[PBE0] ScAgSe2 (P-3m1), at 2 GPa: computed energy gap = 1.86 eV
[LDA] W2AgCuAl8 (P312): average volume per atom = 14.9 Å³ per atom
[MACE-MPA-0 (machine-learned potential)] intermetallic TiAuZn (P6_3/mmc): average volume per atom = 16.5 Å³ per atom
[TASK] nickel metasilicate (R-3), -0.75% [0001] uniaxial strain: total magnetic moment per atom = 0.40 Bohr magnetons per atom
[TM] MgRh2In (Fm-3m), on the lattice of MgNi2In: DOS within ~0.2 eV of E_F = 0.293 states/eV per atom, ⟨v_F⟩ = 7.604 10⁵ m/s
[optB86b-vdW] half-Heusler YPdSb, ε_biax = -1.2% in the (001) plane: average volume per atom = 23.2 Å³ per atom
[PBEsol] intermetallic V3Cu2 (I4/mmm): wavenumber of the lowest-lying optical phonon at the Brillouin zone centre (negative if imaginary) = 152.0 cm-1, ρ_ph(300 K) in the ab plane = 25.30 micro-ohm cm, c-axis ρ_e-ph at room temperature = 50.12 micro-ohm cm, electron-phonon coupling constant λ = 0.460, electron MFP at room temperature = 3.666 nm
[PET-OMat-S (machine-learned potential)] Mg4N2ClI (R-3m): wavenumber of the lowest-lying optical phonon at the Brillouin zone centre (negative if imaginary) = 48.71 cm-1
[PBEsol+DMFT] HfTi2S3Se3 (P3m1): computed energy gap = 0.00 eV
[r2SCAN] scandium zirconium bismuth antimonide Sc2Zr2BiSb (I4mm): average volume per atom = 23.7 Å³ per atom
[r2SCAN+rVV10] HfTiSe2Te2 (P3m1), ε_biax = +1% in the (0001) plane: wavenumber of the lowest-lying optical phonon at the Brillouin zone centre (negative if imaginary) = 22.17 cm-1
[HSE12s] HgCd4SSe4 (R3m), constrained to the HgZn4SSe4 lattice: computed E_g^dir = 1.352 eV
[r2SCAN] intermetallic TaPd (P4/nmm): DOS within ~0.2 eV of E_F = 0.502 states/eV per atom, ⟨v_F⟩ = 4.784 10⁵ m/s, polarization-averaged intraband plasma energy = 4.940 eV, ab-plane unscreened plasma frequency = 5.448 eV, intraband plasma frequency ω_p (E ∥ c) = 3.724 eV, orientationally averaged ρλ figure of merit = 12.11 10⁻¹⁶ Ω m²
[r2SCAN+SOC] intermetallic Sc2PdCuAl4 (Amm2): ΔH_f = -0.67 eV/atom
[MACE-MPA-0 (machine-learned potential)] Li2Tl2STe3 (C2), ε_biax = +0.5% in the (001) plane: average volume per atom = 31.7 Å³ per atom
[r2SCAN] intermetallic In8SnPb (C2/m), ε_biax = -0.8% in the (010) plane: distance from tin to the furthest atom in its first coordination sphere = 3.815 Å
[TM] cesium lithium selenide CsLiSe (P4/nmm): average volume per atom = 28.0 Å³ per atom
[r2SCAN] aluminum scandium indium nitride AlScIn2N4 (P2/m): wavenumber of the lowest-lying optical phonon at the Brillouin zone centre (negative if imaginary) = 125.5 cm-1, directionally averaged lattice thermal conductivity κ_L at room temperature = 4.883 W m⁻¹ K⁻¹, average lattice thermal conductivity of the isotopically pure crystal at room temperature = 4.885 W m⁻¹ K⁻¹
[r2SCAN] Mg3ZnSeTe3 (Pm): electron effective mass m* = 0.18 m_0
[r2SCAN] cesium palladium telluride Cs2PdTe2 (Immm) (remark: without LO-TO splitting): highest-frequency Γ mode without LO–TO splitting = 189 cm-1
[LDA] Ba2CdSe2F2 (P-4m2): ⟨ε_∞⟩ = 5.105, static refractive index n(0) averaged over directions = 2.259, birefringence Δn (n_e − n_o) = -0.248, wavenumber of the lowest-lying optical phonon at the Brillouin zone centre (negative if imaginary) = 62.56 cm-1
[revTPSS] tin germanide SnGe5 (P3m1): DOS within ~0.2 eV of E_F = 0.046 states/eV per atom
[r2SCAN] sodium silver bromide NaAg4Br5 (I4/mmm): ΔH_f = -0.81 eV/atom
[HSE06] scandium gallium phosphide Sc2GaP (Cmcm), ε_biax = +0.5% in the (001) plane: average volume per atom = 19.6 Å³ per atom